Pd5B2 in C2/c was studied in r2SCAN, where its elastic tensor component C46 equals -0.6 GPa.